Calculated properties

r²SCAN predicts that a (110)-oriented orthorhombic Rb3AuPb4 surface (Pmmn, #59) (terminated by a half layer of Rb over Rb and Pb, from the bulk band edges) has an E_vac − E_CBM of 1.80 eV.
r²SCAN predicts that a (100)-oriented orthorhombic Ca2MnAlO5 surface (Ima2, #46) (terminated by a half layer of O over Mn and, on the other side, terminated by a half layer of O over Ca) has a mean specific surface energy of 1.91 J m⁻² and a mean tensile surface stress τ (in-plane average) of 0.4 N/m.
r²SCAN predicts that a (102)-oriented surface of bandylite (Cu[B(OH)4]Cl) (terminated by a half layer of H over O (out of OH), a half layer of Cu2O2H2Cl2, H (out of OH), BO, O, a half layer of H and 2 H) has an outward relaxation of surface H atoms relative to the slab center of -0.35 angstrom.
r2SCAN with HSE06 band edges gives Nd on Ba's site in BaMgAsF (P4/nmm) (remark: further charges may be stable) a spectral width of the emission at T = 300 K (h⁺ capture, initial q = 0) of 0.34 eV.